Sn at the grain boundary of a Σ7 (321)[-111] symmetric tilt bicrystal of fcc Ir (substituting for Ir, 1.21 solute atoms per nm²) was studied in PBEsol+SOC + Landauer transport (remark: the same calculation in r2SCAN missed its lab check on pure metals' clean boundaries; may not be converged), where its specific resistance added to the clean boundary's equals 0.014 fΩ m², its specific resistance equals 0.757 fΩ m², its mean electron reflection probability equals 59.2 % and its Landauer conductance per area equals 0.7813 ×10¹⁵ S/m².
Within PBEsol + Landauer transport, substitutional W on Ni sites at the Σ3 (111)[1-10] STGB in CsCl-structured NiAl (3.52 solute atoms per nm²) (remark: the same calculation in r2SCAN missed its lab check on pure metals' clean boundaries; may not be converged) is found to have a specific resistance added to the clean boundary's of 0.506 fΩ m², a specific resistance of 1.18 fΩ m², a mean electron reflection probability of 56.2 % and a Landauer conductance per area of 0.4747 ×10¹⁵ S/m².
the fcc Rh Σ5(001) twist GB with Mo solute (substituting for Rh, 1.38 solute atoms per nm²) was studied in LAK + Landauer transport (remark: the same calculation in r2SCAN missed its lab check on pure metals' clean boundaries; may not be converged), where its specific resistance added to the clean boundary's equals 0.037 fΩ m², its specific resistance equals 0.412 fΩ m², its mean electron reflection probability equals 49.7 % and its Landauer conductance per area equals 1.207 ×10¹⁵ S/m².
Within r2SCAN + Landauer transport, F at the Σ27 (115)[1-10] symmetric tilt grain boundary in fcc Cu (substituting for Cu, 1.0 solute atoms per nm²) (remark: this method missed its lab check on pure metals' clean boundaries; may depend on the cell's size; may not be converged; the boundary changed form in its last relaxation) is found to have a specific resistance added to the clean boundary's of 0.086 fΩ m², a specific resistance of 0.208 fΩ m², a mean electron reflection probability of 19.0 % and a Landauer conductance per area of 0.9151 ×10¹⁵ S/m².